{"compound": "CoNiSi4", "space_group": "C2/m", "system": "(100) surface, 12.4 Å film", "method": "DFT-PBE", "mean NN distance [angstrom]": 2.302, "distance between the top and bottom atomic planes of the slab [angstrom]": 10.73, "smallest interatomic separation [angstrom]": 2.265}